Compound & Space group & System & Functional & Remark & A$_{iso}$(¹³C) [MHz] & ¹³C anisotropic hyperfine parameter b (A∥ = a + 2b) [MHz] & Voronoi atomic spin population ρ [electrons] \\
\hline
4H-SiC & - & pair made of a substitutional vanadium impurity at the Si site and the C self-interstitial, 4H polytype, charge 0, spin 1/2, on the quasi-cubic site of Si, about Cs symmetry, nucleus: C with 3 Si at 1.85 to 1.86 Å and 1 V at 1.97 Å, 1.97 Å from the atom with the most spin, mean of 2 alike & PBEsol on HSE06 geometries & - & -7.07 & 2.04 & 0.011 \\
C & Fd-3m & substitutional Li impurity ($\mathrm{Li_{C}}$), charge +1, spin 1, about C3v symmetry, nucleus: C with 4 C at 1.54 to 1.57 Å, 4.45 Å from the atom with the most spin, mean of 3 alike & DD-PBE0 on HSE06 geometries & may be spin-contaminated & -6.50 & -1.46 & -0.022 \\